Simulation summary

According to PBEsol+U+V, corundum-type V2O3 (R-3c) (element: V) has an average U value from linear response theory of 6.08 eV, a metal–ligand Hubbard ⟨V⟩ (LR) of 1.12 eV and a d character of the VBM (PBEsol+U+V) of 50 %.
At the PBEsol+U+V level, Fe2W3O8 (#9) (element: Fe) shows an average U value from linear response theory of 7.43 eV, a metal–ligand Hubbard ⟨V⟩ (LR) of 1.07 eV and a d character of the VBM (PBEsol+U+V) of 73 %.